We ran rev-vdW-DF2 on Co(cyclo[CCHCHCHCH])Cp adsorbed on Al/Co-terminated CoAl(110) (remark: this method missed its lab check) and found that its formation energy referenced to solid Co and gas-phase CH4 and H2 is 9.97 eV. We ran r2SCAN on HSE06 geometries on a N–O defect pair (N(i)–O(i)) in 4H-silicon carbide (4H polytype, charge +2, spin 1/2, about Cs symmetry, nucleus: C with 4 Si at 1.77 to 1.91 Å, 2.78 Å from the atom with the most spin, mean of 2 alike) (remark: in a test radical the isotropic part was over 25% off the all-electron value) and found that its isotropic HFCC for ¹³C is 18.7 MHz and its dipolar ¹³C hyperfine coupling constant T (A∥ = a_iso + 2T) is 3.02 MHz. We ran r2SCAN meta-GGA on a N–vacancy defect pair (N(O)–Va(Ga)) in beta-gallium oxide (charge +3, at a 4-fold site of Ga and a 3-fold site of O, C1 but nearly Cs symmetry, atom: the defect's N, with 3 O as neighbours) (remark: the defect's name may not fit its relaxed structure) and found that its on-site force constant along the stiffest axis (all other atoms fixed) is 44.0 eV/Å², its middle eigenvalue of the on-site force-constant matrix with all other atoms held fixed is 39.8 eV/Å² and its smallest eigenvalue of the on-site force-constant matrix with all other atoms held fixed is 17.3 eV/Å². When the gas-phase dissociative electron attachment e⁻ + Ta(NEtMe)2 → Ta(NEtMe)⁻ + NEtMe is calculated with r2SCAN-D4//ωB97X-D3(BJ) (remark: not checked against measurements), the reaction threshold energy from thermochemistry at 0 K is 3.63 eV. When the reaction RuCpEt(CO)2 → Ru(C5H5)Et(CO)* + CO (RuCpEt(CO)2 = dicarbonyl(cyclopentadienyl)(ethyl)ruthenium) at a full inhibitor layer of acetic acid (bound by AcOH + OH* → C2H3O2* + H2O; 0.7 per nm²) on methylated amorphous SiO2 as a model for SiOCH, with 2.8 Si–CH3 nm⁻² and 1.4 OH nm⁻² (1.45 nm² surface unit cell, gas-phase pressure of 10 Pa) is calculated with transition-state theory on optB88-vdW//r2SCAN+rVV10 (remark: not checked against measurements; from a constrained structure, not a true saddle; one patch of a glass that a learned potential made; the slab may have a lower form; with estimated vibrations), the log10 of the site-normalised net rate (s⁻¹) at 150 °C, parallel reactions not considered is -18.6, the log10 of the site-normalised net rate (s⁻¹) at 250 °C, parallel reactions not considered is -15.4 and the log10 of the site-normalised net rate (s⁻¹) at 350 °C, parallel reactions not considered is -13.2. When P on Se's site in 2H-WSe2 [P63/mmc] (2H polytype, at the measured lattice, charge -1, atom: W with 1 P at 2.44 Å and 5 Se at 2.52 to 2.54 Å, 2.4 Å from the defect) is calculated with PBEsol ΔSCF on r2SCAN geometries (remark: such values missed their lab check, which had only other elements), the W 4f XPS chemical shift relative to the defect-free host is -0.57 eV. We ran r2SCAN meta-GGA on Y-doped tetragonal (P42/nmc) HfO2 with Y on 6.25% of cation sites and compensating vacancies on 1.56% of O sites (0 GPa, Hf30Y2O63 quasirandom supercell, single configuration) (remark: the same calculation in r2SCAN+rVV10 missed its lab check; the tetragonal cell is distorted, and is tetragonal only on average; linear only in small fields; functionals disagree widely) and found that its mean static k value at fixed strain is 31.0, its lowest eigenvalue of the clamped static dielectric tensor is 20.7, its intermediate principal component of the static permittivity tensor (clamped) is 33.3 and its maximum principal static dielectric constant, strain-clamped is 38.9. When a freestanding HfO2 membrane with (111) faces and 5 cation layers, derived from the polar oIII polymorph (Pca2_1) (c-axis polarization, NH-for-O substitution on both sides of the slab (4 per side, cell area 45 Å²)) is calculated with r2SCAN on r2SCAN+rVV10 geometries (remark: not checked against measurements), the parent-crystal ΔE vs. bulk monoclinic (P21/c) is 61.7 meV per cation. When the reaction C6H5S* + H* → PhSH at a full inhibitor layer of benzenethiol (bound by PhSH + NH2* → C6H5S* + NH3; 3.4 per nm²) on amorphous Si3N4 with 4.3 NH2 and 4.3 NH per nm² (1.16 nm² cell) is calculated with transition-state theory on rev-vdW-DF2//r2SCAN+rVV10 (remark: r2SCAN+rVV10 missed its lab check on layers' densities and losses; from a constrained structure, not a true saddle; its edge-sharing tetrahedra may be unusually reactive; one patch of a glass that a learned potential made; the slab has a lower form; with estimated vibrations), the forward Arrhenius activation energy at 250 °C is 2.72 eV, the common logarithm of the forward-reaction rate coefficient in s⁻¹ at 250 °C is -12.7 and the log10 of the reverse rate constant in s⁻¹ at 250 °C is 11.5. When Mg and Nb co-doped wurtzite GaN (4.17% and 2.08% of cation sites, respectively) (0 GPa, Ga45Mg2NbN48 quasirandom supercell, single configuration) is calculated with r2SCAN meta-GGA (remark: not checked against measurements), the thickness coupling coefficient kt² is 1.7 %. We ran ωB97M-V//ωB97X-D3(BJ) on gaseous WO2Cl⁻ (anion of: chlorodioxotungsten) and found that its GS spin multiplicity is 1. We ran r2SCAN meta-GGA on an O atom (bonded to 3 In and 1 Ga; 2.24 Å from the defect) at interstitial H (charge +1; as a hydroxyl; nearest metals Ga at 2.4 Å, Zn at 2.6 Å, In at 2.7 Å, Ga at 2.8 Å and In at 2.9 Å) in amorphous mixed oxide of indium, gallium and zinc in the atomic proportions 2:2:1 (remark: such values missed their lab check; a learned potential made the glass) and found that its ¹⁷O NMR quadrupolar coupling parameter C_Q is -2.86 MHz and its quadrupole asymmetry parameter η is 0.70.